Calculated properties

Crystal, Case, Method, Remark, Result
2H-WSe2, "N–O defect pair (N(Se)–O(Se)), 2H phase, at the experimental lattice parameters, q = -1", r2SCAN, "such values missed their lab check, which had only other elements", "initial-state contribution to the W 4f XPS binding-energy shift from the pristine crystal, averaged over 3 atoms 1.7 Å from the defect centre -0.14 eV; initial-state contribution to the Se 3d XPS binding-energy shift from the pristine crystal, averaged over 12 atoms 3.6 Å from the defect centre -0.41 eV"
amorphous SiO2 surface bearing 4.1 OH groups per nm², "reaction O-[C6H15Si]* + MoCl5 → O-MoCl4* + [C6H15Si]Cl at a full inhibitor layer of (tert-butyl)(dimethylamino)dimethylsilane (bound by SiMe2(tBu)(NMe2) + H* → SiC6H15* + C2H7N; 2.1 per nm²), 10 Pa gas pressure, 1.45 nm² cell", transition-state theory on rev-vdW-DF2//r2SCAN+rVV10, not checked against measurements; a higher saddle may lie on the way; one patch of a glass that a learned potential made; the slab has a lower form; with estimated vibrations, "base-10 logarithm of the per-site net rate in s⁻¹ at 250 °C, assuming no competing reactions -25.7; base-10 logarithm of the per-site net rate in s⁻¹ at 400 °C, assuming no competing reactions -20.3; base-10 logarithm of the per-site net rate in s⁻¹ at 550 °C, assuming no competing reactions -16.8"